Q: What does optB86b-vdW on r²SCAN geometries give for Mo impurity in ruthenium monoaluminide (Pm-3m, #221) (rich conditions defined by equilibrium with the elemental solids or by vacancy formation energies falling to zero, other intermetallic or compound phases disregarded) (remark: the same calculation in r2SCAN missed its lab check; this route is in doubt)?
A: The equilibrium activation energy for diffusion by the Ru vacancy mechanism, relative to its most stable site (Ru-rich limit) is 5.61 eV, the equilibrium activation energy Q for diffusion via Al vacancies in the Ru-rich limit, measured from its lowest-energy site is 6.30 eV, the equilibrium activation energy Q for diffusion via Ru vacancies in the Al-rich limit, measured from its lowest-energy site is 2.55 eV and the equilibrium activation energy for diffusion by the Al vacancy mechanism, relative to its most stable site (Al-rich limit) is 8.27 eV.